At the rev-vdW-DF2//r2SCAN+rVV10 level, the reaction Co(C5H5)* + H2 → CoH(C5H5)* + H* (with that H on an atom that held the fragment) on TiN(111), with a full layer of O in the places of the next N, and H on one O in three, carrying the product of O-H* + CoCp2 → O-Co(C5H5)* + CpH (0.93 nm² cell) (remark: not checked against measurements; the precursor's own reaction is doubtful; the reference surface isn't in its lowest form) shows an activation energy from the adsorbed state of 0.58 eV, a ΔE‡ relative to the separated reactants of 0.46 eV and a ΔE_rxn (separated reactants → adsorbed products) of 0.16 eV.
According to transition-state theory on rev-vdW-DF2//r2SCAN+rVV10, the reaction HfCp(NMe2)3 → Hf(NMe2)3* + C5H5* (HfCp(NMe2)3 = (cyclopentadienyl)tris(dimethylamido)hafnium) on pristine (110) surface of NiAl (0.92 nm² cell, gas at 10 Pa) (remark: this method missed its lab check on sticking probabilities; a lower path may exist; crowded by its periodic images; with estimated vibrations) has a log10 of the forward rate constant from the adsorbed state (s⁻¹) at 250 °C of -5.0.
According to rev-vdW-DF2//r2SCAN+rVV10, the reaction O-H* + MoO2Cl2 → O-MoO2Cl* + HCl at a full inhibitor layer of (dimethylamino)dimethyl(3,3,3-trifluoropropyl)silane (bound by SiMe2(C2H4CF3)(NMe2) + H* → SiC5H10F3* + C2H7N; 1.8 per nm²), less one molecule per cell, on amorphous Al2O3 with 7.2 OH/nm² (1.11 nm² cell) (remark: not checked against measurements; one patch of a glass that a learned potential made; the slab has a lower form) has a ΔE‡ relative to the separated reactants of -0.53 eV, an activation energy from the adsorbed state of 0.80 eV, a ΔE_rxn (separated reactants → adsorbed products) of -0.77 eV and an energy of the separated products relative to the separated reactants of -0.67 eV.
According to RPBE//r2SCAN+rVV10, an inhibitor layer of octylphosphonic acid (bound by OctPO3H2 → PC8H18O3* + ½ H2) on bare Ru(0001) (1.57 nm² cell) (remark: r2SCAN+rVV10 missed its lab check on layers' densities and losses) has a saturation coverage θ_sat (filled until no sites remain or further molecules gain over 2.0 eV less than the first) of 5.7 molecules per nm².
According to r2SCAN+rVV10, MoO2Cl2 adsorbed on a full inhibitor layer of (dimethylamino)dimethyl(3,3,3-trifluoropropyl)silane (bound by SiMe2(C2H4CF3)(NMe2) + H* → SiC5H10F3* + C2H7N; 2.1 per nm²), less one molecule per cell, on amorphous SiO2 with 4.1 OH/nm² (1.45 nm² cell) (remark: one patch of a glass that a learned potential made; the slab has a lower form) has a shortest distance from the molecule's O to the surface's H of 1.87 Å, a shortest distance from the molecule's Mo to the surface's O of 2.54 Å, a z(Mo, precursor) − z(top heavy atom, undisturbed layer) of -3.0 Å and a net molecular charge in the adsorbed state (Bader partitioning) of -0.02 e.
At the transition-state theory on ωB97M-V//r2SCAN+rVV10 level, H2 adsorbed on amorphous WO3 with 4.1 OH per nm² (a model of tungsten's native oxide), carrying the product of MoO2(acac)2 → MoO2(acac)* + acac* (1.46 nm² cell, gas at 10 Pa) (remark: not checked against measurements; one patch of a glass that a learned potential made; the precursor's own reaction is doubtful) shows a log10 of the equilibrium fractional coverage by the intact molecule at 250 °C, ignoring reactions of -7.5.
According to r2SCAN+rVV10, the reaction AlH3(NMe3) → AlH3* + NMe3* (AlH3(NMe3) = trihydrido(trimethylamine)aluminium) at a full inhibitor layer of butanethiol (bound by BuSH → C4H9S* + ½ H2; 6.1 per nm²), less one molecule per cell, on bare Cu(111) (1.48 nm² cell) (remark: not checked against measurements; a higher saddle may lie on the way; the top may be a constrained point on the way into the layer) has a ΔE‡ relative to the separated reactants of -0.16 eV and an inhibitor-induced shift in transition-state energy (inhibited minus uninhibited surface, each at its best site) of 1.02 eV.
According to transition-state theory on r2SCAN+rVV10, tris(tert-butoxy)(hydroxy)silane adsorbed on a full inhibitor layer of butanethiol (bound by BuSH → C4H9S* + ½ H2; 6.1 per nm²), less one molecule per cell, on clean (110) surface of tungsten (1.48 nm² cell) (remark: not checked against measurements; the reference layer relaxed to a lower form; with estimated vibrations) has a base-10 logarithm of the rate constant for desorption of the intact molecule in s⁻¹ at 150 °C of 12.1.
At the optB88-vdW//r2SCAN+rVV10 level, the reaction O-H* + Hf(OiPr)4 → O-Hf(OiPr)3* + iPrOH (Hf(OiPr)4 = tetraisopropoxohafnium) at a full inhibitor layer of aniline (bound by aniline + OH* → C6H6N* + H2O; 4.2 per nm²) on amorphous HfO2 with 6.7 OH per nm² (1.19 nm² cell) (remark: not checked against measurements; a surface atom is drawn up, over an unknown barrier; one patch of a glass that a learned potential made) shows a ΔE_rxn (separated reactants → adsorbed products) of -0.49 eV and an energy of the separated products relative to the separated reactants of 0.25 eV.
At the r2SCAN+rVV10 level, the reaction Mo(cht)(CO)2* + H2 → MoH(CO)2(cht·H)* on β-Si3N4(0001) with 6.0 OH and 6.0 NH per nm², carrying the product of Mo(cht)(CO)3 → Mo(cht)(CO)2* + CO (1.50 nm² cell) (remark: not checked against measurements; an approximate top, which may be no true saddle; the precursor's own reaction is doubtful; the slab has a lower form) shows an activation energy from the adsorbed state of 1.35 eV and a ΔE‡ relative to the separated reactants of 1.28 eV.
According to HSE06-D3(BJ)//r2SCAN+rVV10, the reaction Si-H* + Hf(MeCp)2Me(OMe) → Si-Hf(MeCp)2(OMe)* + CH4 (Hf(MeCp)2Me(OMe) = methoxo(methyl)bis(methylcyclopentadienyl)hafnium) on Si(100)-(2×1), with one NH2 and one H on each dimer, and every NH2 on the same side of the row (1.18 nm² cell) (remark: not checked against measurements) has an energy of the separated products relative to the separated reactants of -0.95 eV and a net reaction energy with reactants and products at infinite separation and the surface annealed of -1.15 eV.